Calculated properties

Formula, Space group, System, Theory, Calculated band gap [eV]
Cs2GeSe3, C2/m, -, HSE06, 2.69
YCu2ScTe2Se2, P3m1, -, HSE06, 1.42
ScWRu₂, Fm-3m, -, r²SCAN, 0.00
Rb₁₇BaMg₉OF₃₅, I4mm, -, HSE06, 5.08
Sr₂BeWO₆, Fm-3m, -, HSE06, 4.09
SrBe₄SnO₇, P6₃mc, -, r²SCAN+rVV10, 5.17
Zn₅O₄F₂, Cm, -, DD-RSH-CAM with spin-orbit coupling, 4.21
BeZnSn2As4, I-4, -, r²SCAN, 0.80
Ta3S4, P63/m, -, r²SCAN, 0.00
Li4BiNb3O12, R3, -, HSE06, 3.44
Ba3OTe2, Pnma, -, HSE06, 2.62
Lu2Zr2O7, P-1, no spin, r²SCAN, 4.38